Computed values

ZB InP, Si<sub>In</sub>-O<sub>P</sub> complex, in its lowest form at each charge / HSE06 / lowest principal value of the elastic dipole (positive if it expands the crystal) (charge +2, Fermi level at the valence band top) -10.8 eV / middle principal value of the elastic dipole (positive if it expands the crystal) (charge +2, Fermi level at the valence band top) -2.7 eV / highest principal value of the elastic dipole (positive if it expands the crystal) (charge +2, Fermi level at the valence band top) -0.9 eV
Rh(CH2CHCHCH2)Cp adsorbed on Rh(100) / RPBE//rev-vdW-DF2 (remark: the same calculation in rev-vdW-DF2 missed its lab check; an adsorbate's ring lies on the surface, and has nearly left its metal) / formation energy (against Rh(CH2CHCHCH2)Cp(g)) -1.25 eV / formation energy (against Rh(s), CH4(g) and H2(g)) 10.53 eV
regular O atom near the interface of Al2O3 on cation-terminated In0.5Ga0.5As(001), 1.5 Å into the amorphous Al2O3 from interface 2, the lower cation-terminated (001) face of In0.5Ga0.5As against Al2O3, total charge +1, reaction: H in a bond of the channel → H on the interface's O / HISS + transition-state theory with a kT/h prefactor (remark: one path at one site in one model; the bonds that change differ from those named; not checked against measurements) / log10 of the zero-point-corrected forward rate per second (at 125 °C) -1.0 / log10 of the zero-point-corrected forward rate per second (at 400 °C) 4.9
Si<sub>2</sub>CN<sub>4</sub> [Aea2], Sc<sub>C</sub> center / HSE06 (remark: less sure for a partly filled d or f shell; a charge may not be stable; the host's gap may be too narrow; not checked against measurements) / transition level above valence band (+2/+1) 1.63 eV / transition level below conduction band (+2/+1) 4.15 eV / transition level above valence band (+1/0) 1.79 eV / transition level below conduction band (+1/0) 3.99 eV
amorphous In-Ga mixed oxide with a molar In-to-Ga ratio of 1:2, O atom (neighbours Ga at 1.90 Å (which has 3 O), Ga at 1.91 Å (5 O), In at 2.14 Å (6 O); 2.98 Å from the defect) at an O vacancy holding one H (charge -1; as H on metal; the missing O was bonded to 3 Ga; nearest metals Ga at 1.9 Å, Ga at 2.2 Å, Ga at 2.5 Å, Ga at 2.5 Å and Ga at 2.9 Å) / HSE06 ΔSCF on r2SCAN geometries (remark: not checked against measurements; a learned potential made the glass; metals trap two of the electrons, and in HSE06 such forms are almost never as stable as charge +1; includes a lasting rearrangement of the glass; without the cell's charged background, about 0.2 eV higher per unit of positive charge) / core-level O 1s binding-energy shift (relative to its element's mean in the defect-free film) -0.43 eV
(001) silicon with HfO<sub>2</sub> over an interlayer of SiO<sub>2</sub>, Hf atom (bonded to 7 O at 2.01 to 2.39 Å; 2.3 Å from the defect's centre; 2.0 Å into the amorphous HfO2 from the SiO2/HfO2 interface nearest the channel's upper face) at an O vacancy (charge +2; 3.5 Å into the amorphous HfO2 from the SiO2/HfO2 interface nearest the channel's upper face) in a stack / r2SCAN ΔSCF on HSE06 geometries (remark: atoms' shifts narrowly missed their lab check; one small model of the interface; atoms move off their sites; the defect has rebonded away from its first site; without the defect, a final state kept from drawing electrons into an empty level; a final state kept from drawing electrons into an empty level; the frozen core made Hf's shifts 21% too large in test molecules) / core-level Hf 4f binding-energy shift (relative to the same atom without the defect) 0.93 eV
amorphous Ga-Zn mixed oxide with a molar Ga-to-Zn ratio of 2:1, O atom (bonded to 1 Ga and 2 Zn; 3.93 Å from the defect) at interstitial H (charge -1; as H on metal; nearest metals Ga at 1.6 Å, Zn at 2.1 Å, Zn at 2.8 Å, Ga at 2.9 Å and Zn at 3.5 Å) / LAK on r2SCAN geometries (remark: such values missed their lab check; a learned potential made the glass; usually not the lowest form at this charge; includes a lasting rearrangement of the glass) / quadrupole coupling C_Q of ¹⁷O 5.12 MHz
Si vacancy decorated with 4 H atoms near the interface of Si<sub>4</sub>O<sub>5</sub>N<sub>2</sub> on Si(001), 1.0 Å into the Si from interface 1 / r²SCAN (remark: one site in one model; its rebonding leaves an atom further out short of a bond; not checked against measurements) / binding energy (positive if bound) relative to 4 free H atoms (charge +2 before and after) 10.96 eV
gas-phase ion-pair formation e⁻ + NbCl5(NCMe) → NbCl5⁻ + MeCN⁺ + e⁻, NCMe: acetonitrile / r2SCAN-D4//ωB97X-D3(BJ) (remark: not checked against measurements) / thermochemical threshold energy at 0 K 9.46 eV
Si(110) with H termination away from the reaction site, reaction SiH4(g) → SiH3* + H* (dissociative adsorption) at two top atoms that face each other across a trough (bare Si and bare Si), 1.25 nm² cell / r2SCAN+rVV10 (remark: not checked against measurements) / adsorption energy before reaction (negative if bound) -0.18 eV / reaction energy (from the separated reactants to the product) -2.36 eV
a-SiO_x with x = 1.5 (simulation cell: Si<sub>44</sub>O<sub>66</sub>), reaction Si-Si + HCl → Si-Cl + H-Si of one molecule with one Si-Si bond, at one 2.37 Å bond picked as typical, with the attacked Si bonded to 3 O and 1 Si, and the leaving Si to 2 O and 2 Si at angles of 99°, 109° and 117° to the bond / PBE0-D3(BJ) on r2SCAN+rVV10 geometries (remark: not checked against measurements; the glass is a bond-switching model) / energy of the molecule beside the bond before it reacts (relative to the free gas and the empty glass) 0.86 eV
Al,H-codoped polar orthorhombic ZrO<sub>2</sub> (Pca2₁) with Al on 3.12% of cation sites and H on 1.56% of anion sites, stress-free, one quasi-random Zr31AlO63H cell, uniform polarization reversal with oxygen crossing the cation planes, through Pbcm / HSE06 on r2SCAN+rVV10 geometries (remark: not checked against measurements) / switching barrier 162.8 meV per formula unit
C<sub>2</sub>H<sub>4</sub> on the (100) surface of iridium / r2SCAN+rVV10//rev-vdW-DF2 (remark: the same calculation in rev-vdW-DF2 missed its lab check) / adsorption energy (negative if bound) -1.92 eV / formation energy (against CH4(g) and H2(g)) 0.70 eV
the gas-phase protolysis Cu(hfac)(vtms) + N2H4 → Cu(NH2NH)(vtms) + Hhfac, Hhfac: hexafluoroacetylacetone (enol), hfac: hexafluoroacetylacetonate, vtms: vinyltrimethylsilane, SiC5H12 / collision-limit rate theory on r2SCAN-D4//ωB97X-D3(BJ) (remark: the same calculation in ωB97M-V missed its lab check on rates; no saddle was found, and the real rate may be far lower) / log10 of an upper bound on the rate constant in cm³ molecule⁻¹ s⁻¹ (100 °C, high-pressure limit) -30.1 / log10 of an upper bound on the rate constant in cm³ molecule⁻¹ s⁻¹ (200 °C, high-pressure limit) -25.3 / log10 of an upper bound on the rate constant in cm³ molecule⁻¹ s⁻¹ (300 °C, high-pressure limit) -22.2 / log10 of an upper bound on the rate constant in cm³ molecule⁻¹ s⁻¹ (400 °C, high-pressure limit) -20.0
bare a-InGaZnO<sub>4</sub>, one impact of a neutral 5 eV H atom, incident along the normal, on a line that passes 0.86 Å from O 2.0 Å below the top and 1.02 Å from Zn 2.0 Å below the top, slab at 0 K, at the moment of the greatest force on the projectile / r2SCAN+rVV10 on r2SCAN geometries (remark: not checked against measurements; one trajectory, not a mean; a learned potential made the glass) / potential energy (relative to the slab at rest and the projectile far away) 4.30 eV
amorphous In-Zn mixed oxide with a molar In-to-Zn ratio of 2:1, O atom (neighbours Zn at 1.91 Å (which has 4 O), Zn at 1.92 Å (4 O), In at 2.09 Å (5 O), Zn at 2.11 Å (5 O); 3.36 Å from the defect) at an O vacancy holding one H (charge -1; as H on metal; the missing O was bonded to 3 In; nearest metals In at 1.9 Å, In at 2.0 Å, In at 2.7 Å, Zn at 3.0 Å and Zn at 3.1 Å) / r²SCAN (remark: not checked against measurements; a learned potential made the glass; it may ionize in a larger cell; metals trap two of the electrons, and in HSE06 such forms are almost never as stable as charge +1; without the cell's charged background, about 0.2 eV higher per unit of positive charge; with the core hole its sign may differ) / initial-state O 1s binding-energy shift (relative to its element's mean in the defect-free film) -0.21 eV / initial-state O 1s binding-energy shift (relative to the same atom without the defect) 0.34 eV
MoN [Pnma], Ge<sub>N</sub> center, rich limits set by the pure elements or spontaneous vacancies, ignoring other compounds / PBEsol on r2SCAN geometries (remark: not checked against measurements; the perfect host can distort, which makes this less sure) / solution energy (Mo-rich, Ge from bulk Ge) 3.91 eV / solution energy (N-rich, Ge from bulk Ge) 4.98 eV
hydroxylated monoclinic HfO2(-111), with 2.3 terminal OH and 2.3 bridging OH per nm², Si atom (in H3OSi; bonded to 2 H and O, and to 2 O of the surface) of the adsorbed product of the step O-SiH2(NHtBu)* + H2O → O-SiH2(OH)* + tBuNH2 (earlier: SiH2(NHtBu)2 binds at O-H and loses NHtBu as tBuNH2), coverage 0.76 per nm² / PBEsol ΔSCF on r2SCAN+rVV10 geometries (remark: its lab check passed, but had no case like this; the product may have lower forms) / core-level Si 2p3/2 binding energy (from the vacuum level of the adsorbate-free surface, calibrated to one measured line) 106.56 eV
zinc-blende ZnS [F-43m], Sn on Zn's site / HSE06 / emission width at 300 K (electron capture at charge +2) 0.48 eV
the gas-phase protolysis Ir(acac)(CO)2 + CH3SH → Ir(CH3S)(CO)2 + Hacac, Hacac: acetylacetone (enol), acac: acetylacetonate / PBE0-D3(BJ)//ωB97X-D3(BJ) (remark: the same calculation in ωB97M-V missed its lab check on transition metals' reaction enthalpies) / reaction enthalpy at 298 K 88.9 kJ/mol
ordered Hf<sub>0.5</sub>Zr<sub>0.5</sub>O<sub>2</sub> [Pc], N<sub>O</sub>-Ga<sub>Hf</sub> complex, polar orthorhombic phase, Hf and Zr in alternate (001) planes, charge +1, spin 1/2, on the O site with 2 Hf and 1 Zr at a mean 2.11 Å, about C1 symmetry, nucleus: O with 2 Zr at 2.03 to 2.16 Å and 1 Hf at 2.10 Å, 2.61 Å from the atom with the most spin / r2SCAN on HSE06 geometries (remark: in a test radical the isotropic part was over 25% off the all-electron value) / isotropic ¹⁷O hyperfine coupling a -11.2 MHz / axial ¹⁷O hyperfine coupling b (A∥ = a + 2b) -5.88 MHz
NbAl3 [I4/mmm], Re migration by the vacancy mechanism, starting from Re on Al's site and a vacancy of Al, whose lowest pair has Re moved to Nb's site / optB86b-vdW on r2SCAN geometries (remark: not checked against measurements; the host rearranges differently round the pair and the lone vacancy) / solute-vacancy binding energy (positive if they attract) 0.76 eV
the reaction Hf(CH3O)(MeCp)2(NH2)* + H* → Hf(MeCp)2(NH2)* + CH3OH* on Hf/N-terminated HfN(100) / harmonic transition-state theory on optB88-vdW//rev-vdW-DF2 (remark: the same calculation in rev-vdW-DF2 missed its lab check on barriers; the barrier may be too low, as DFT didn't follow the whole path; the barrier may be far too high, as the path may not begin at the reactant's lowest pose) / log10 of the forward rate constant in s⁻¹ (200 °C, per site at unit coverages) -22.5 / log10 of the forward rate constant in s⁻¹ (300 °C, per site at unit coverages) -16.2 / log10 of the forward rate constant in s⁻¹ (400 °C, per site at unit coverages) -11.8 / log10 of the backward rate constant in s⁻¹ (300 °C, per site at unit coverages) 2.3
quartz-type GeO<sub>2</sub>, Y<sub>Ge</sub> center, net spin 1 μB at charge 0 and 0 μB at charge -1 / r²SCAN (remark: the same atoms are lower as another defect; one vibration describes it poorly; such values missed their lab check) / Huang Rhys factor (charge 0, from the geometry of charge -1) 27 / effective phonon energy (charge 0, along the 0/-1 configuration coordinate) 13 meV / Huang Rhys factor (charge -1, from the geometry of charge 0) 76 / effective phonon energy (charge -1, along the 0/-1 configuration coordinate) 16 meV / emission width at 0 K (electron capture at charge 0) 0.45 eV